PbGaF7 [P21/c] by r2SCAN+rVV10 -> conduction-band effective mass 0.47 m₀
Li2C2 [Immm] by r2SCAN, without spin-orbit coupling, over all directions -> conduction-band effective mass 0.62 m₀
CsKAgNbS4 [C2/c] by r2SCAN+rVV10 -> conduction-band effective mass 3.93 m₀
CaGa4O7 [C2/c] by HSE06 with spin-orbit coupling where it matters, over all directions -> conduction-band effective mass 0.38 m₀
BaSiO3 [P63/mmc] by r2SCAN, without spin-orbit coupling, over all directions -> conduction-band effective mass 0.76 m₀
BeSiN2 [Pmc21] by DFT-r2SCAN -> conduction-band effective mass 0.47 m₀
CdBeTe2 [Pna21] by r2SCAN+rVV10, without spin-orbit coupling, over all directions -> conduction-band effective mass 0.41 m₀
Ca3MgCdO5 [Cm] by HSE06 with spin-orbit coupling where it matters, over all directions -> conduction-band effective mass 0.40 m₀
Dy2Hf2O7 [Fd-3m] by r2SCAN+rVV10 -> conduction-band effective mass 0.65 m₀
rock-salt CsF by r2SCAN+rVV10 -> conduction-band effective mass 0.59 m₀
Zn3(BO3)2 [P-1] by r2SCAN+rVV10, without spin-orbit coupling, over all directions -> conduction-band effective mass 0.45 m₀
LiGaS2 [P3m1] by r2SCAN, without spin-orbit coupling, over all directions -> conduction-band effective mass 0.23 m₀
SrCrF4 [I4/mcm] by r2SCAN+rVV10 -> conduction-band effective mass 1.12 m₀
Al4Ge3Sb4SiO24 [Pmm2] by r2SCAN+rVV10 -> conduction-band effective mass 0.34 m₀
Ca3PbCdS5 [Cm] by r2SCAN, without spin-orbit coupling, over all directions -> conduction-band effective mass 1.59 m₀
Dy3CdO2(BH4)2Br4F [P3] by r2SCAN+rVV10, without spin-orbit coupling, over all directions -> conduction-band effective mass 0.61 m₀